DFT results

1. 2D MoS$_2$ (one monolayer thick) after uptake of 2.9 H atoms per nm², removal of one surface atom as SH(g), 1.40 nm² surface cell: r2SCAN+rVV10 (remark: not checked against measurements; a rebuilt layer, which a real surface needn't reach; an upper bound) E$_{removal}$ (easiest site found, any ligands from the surface) 0.75 eV
2. bare m-ZrO$_2$(001) + 5.6 HF(ads)/nm² in a rearranged geometry, removal of one surface atom as H2O(g), 1.07 nm² surface cell: r2SCAN+rVV10 (remark: not checked against measurements; a rebuilt layer, which a real surface needn't reach; an upper bound) E$_{removal}$ (easiest site found, any ligands from the surface) 1.30 eV
3. initially bare InP(110), after adsorbing 2.7 Br per nm², removal of one surface atom as PBr3(g), 1.47 nm² cell: RPBE//r2SCAN+rVV10 (remark: not checked against measurements; a rebuilt layer, which a real surface needn't reach; an upper bound) E$_{removal}$ (easiest site found, any ligands from the surface) 3.02 eV
4. initially unpassivated tungsten (110) surface with sulfur adsorbed to an areal density of 1.2 atoms/nm², removal of one surface atom as W(g), 0.85 nm² surface cell: rev-vdW-DF2//r2SCAN+rVV10 (remark: not checked against measurements; an upper bound) E$_{removal}$ (easiest site found, any ligands from the surface) 10.15 eV
5. Ge(100)-(2×1) with one OH and one H on each dimer, all OH on the same side of the dimer row, after replacing 2.3 OH per nm² by Cl, removal of one surface atom as GeCl(g), 1.28 nm² surface cell: rev-vdW-DF2//r2SCAN+rVV10 (remark: not checked against measurements; an upper bound) E$_{removal}$ (easiest site found, any ligands from the surface) 4.09 eV
6. α-cristobalite SiO$_2$(101) surface, reconstructed and NH$_2$-decorated, after 0.6 HF/nm² have adsorbed, removal of one surface atom as H2O(g), 1.63 nm² surface cell: r2SCAN+rVV10 (remark: not checked against measurements; an upper bound; the surface is metastable, as it has a lower form) E$_{removal}$ (easiest site found, any ligands from the surface) 4.28 eV
7. initially clean cubic TaN(100) after adsorption of 20.8 O atoms per nm², removal of one surface atom as NO(g), 0.77 nm² surface cell: rev-vdW-DF2//r2SCAN+rVV10 (remark: not checked against measurements; a rebuilt layer, which a real surface needn't reach; an upper bound; r2SCAN+rVV10's magnetism here may be an artefact; the slab may be too thin; the starting surface has a lower form) E$_{removal}$ (easiest site found, any ligands from the surface) 8.25 eV
8. initially clean Si(100)-p(2×2) with buckled dimers after adsorption of 10.2 N atoms per nm², removal of one surface atom as Si(g), 1.18 nm² surface cell: r2SCAN+rVV10 (remark: not checked against measurements; a rebuilt layer, which a real surface needn't reach; an upper bound) E$_{removal}$ (easiest site found, any ligands from the surface) 3.87 eV
9. (0001)-oriented α-phase Al$_2$O$_3$ (initially adsorbate-free) with 2 F substituted per O removed, at 10.2 O removed per nm², removal of one surface atom as AlF3(g), 1.37 nm² surface cell: rev-vdW-DF2//r2SCAN+rVV10 (remark: not checked against measurements; a rebuilt layer, which a real surface needn't reach; an upper bound) E$_{removal}$ (easiest site found, any ligands from the surface) 3.27 eV
10. InGaZnO$_4$ (amorphous, initially bare) after HBr adsorption to a surface coverage of 6.0 per square nanometer, removal of one surface atom as InBr3(g), 1.16 nm² surface cell: RPBE//r2SCAN+rVV10 (remark: not checked against measurements; a rebuilt layer, which a real surface needn't reach; an upper bound; one patch of a glass that a learned potential made) E$_{removal}$ (easiest site found, any ligands from the surface) 1.91 eV
11. initially unpassivated tantalum (110) surface with chlorine adsorbed to an areal density of 19.6 atoms/nm², removal of one surface atom as TaCl5(g), 0.92 nm² surface cell: RPBE//r2SCAN+rVV10 (remark: not checked against measurements; a rebuilt layer, which a real surface needn't reach; an upper bound) E$_{removal}$ (easiest site found, any ligands from the surface) -3.99 eV
12. ZrN(100) slab, initially bare, with O surface coverage of 2.4 atoms per square nanometre, removal of one surface atom as Zr(g), 0.84 nm² surface cell: r2SCAN+rVV10 (remark: not checked against measurements; a rebuilt layer, which a real surface needn't reach; an upper bound) E$_{removal}$ (easiest site found, any ligands from the surface) 8.57 eV
13. initially unpassivated cobalt (0001) surface with hydrogen adsorbed to an areal density of 1.6 atoms/nm², removal of one surface atom as Co(g), 0.63 nm² surface cell: r2SCAN+rVV10 (remark: not checked against measurements; an upper bound) E$_{removal}$ (easiest site found, any ligands from the surface) 6.22 eV
14. reconstructed clean C54-TiSi$_2$(001) after adsorption of 7.7 I per nm², removal of one surface atom as SiI4(g), 1.57 nm² surface cell: rev-vdW-DF2//r2SCAN+rVV10 (remark: not checked against measurements; a rebuilt layer, which a real surface needn't reach; an upper bound) E$_{removal}$ (easiest site found, any ligands from the surface) 2.39 eV
15. diamond(100)-(2×1), with one H on each dimer atom, after replacing 11.9 H per nm² by Cl, removal of one surface atom as CCl(g), 1.01 nm² surface cell: RPBE//r2SCAN+rVV10 (remark: not checked against measurements; an upper bound) E$_{removal}$ (easiest site found, any ligands from the surface) 5.52 eV
16. initially unpassivated gold (100) surface with chlorine adsorbed to an areal density of 17.8 atoms/nm², removal of one surface atom as AuCl3(g), 1.34 nm² surface cell: RPBE//r2SCAN+rVV10 (remark: not checked against measurements; a lower structure may exist; a rebuilt layer, which a real surface needn't reach; an upper bound) E$_{removal}$ (easiest site found, any ligands from the surface) 0.26 eV